DFT results

| Formula | Symmetry | System | Functional | Result |
|---|---|---|---|---|
| HgZnS₂ | P3m1 | at 2 GPa | DFT-PBEsol | orientationally averaged effective hole mass (harmonic average) 0.190 m0 |
| Ge₂CO₂ | I4̄m2 | -3% biaxial strain in the (001) plane | DFT (LDA) | ΔE vs. the undeformed cell 21.12 meV per atom; average of the two in-plane principal stresses (tension taken as positive) -10.17 GPa |
| ZnSiN₂ | P3m1 | - | DFT (LDA) | volume per atom 10.2 Å3/atom |
| HfTaSi₂ | Cmmm | - | DFT-r2SCAN | Fermi velocity averaged over the Fermi surface 5.325 10⁵ m/s |